Calculations on SrNbNO$_2$ (P4/mmm) with WC yield an energy relative to the Ima2 phase of 76.59 meV/atom.